Computed values

transition-state theory with Eckart tunneling on ωB97M-V//ωB97X-D3(BJ) predicts that the gas-phase abstraction Ir(MeCp)(cod) + CH3 → Ir(cyclo[CH2CH2CHCHCH2CHCHCH])(MeCp) + CH4 (cod: 1,5-cyclooctadiene) (remark: not checked against measurements) has a log10 of the high-pressure-limit rate constant (cm³ molecule⁻¹ s⁻¹) at 100 °C of -17.9, a log10 of the high-pressure-limit rate constant (cm³ molecule⁻¹ s⁻¹) at 200 °C of -17.0, a log10 of the high-pressure-limit rate constant (cm³ molecule⁻¹ s⁻¹) at 300 °C of -16.4 and a log10 of the high-pressure-limit rate constant (cm³ molecule⁻¹ s⁻¹) at 400 °C of -15.9.

r2SCAN+rVV10 gives one Cl2 molecule in porous low-k organosilicate glass (SiCOH) with two methyl groups per three Si atoms (simulated as Si₂₇C₁₈O₄₅H₅₄) (min.-energy site, 1 cell, d(center–nearest atom) = 2.83 Å in pristine glass, min. contact d(Cl···O) = 2.86 Å) (remark: not checked against measurements; the glass is a bond-switching model; for the intact gas, which may also react with the glass) an E_sol (vs. free gas, < 0 if bound) of -0.43 eV and an E_sol(with ZPE) − E_sol(without ZPE) of 0.02 eV.